Calculated properties

DFT (r2SCAN) predicts that Zr₅Rh₄Cu in P4/mmm has a ρλ along the worst axis of 21.3 ×10⁻¹⁶ Ω m². DFT (r2SCAN) gives LaRh₃B₂ in P6/mmm a ρλ along the worst axis of 21.2 ×10⁻¹⁶ Ω m².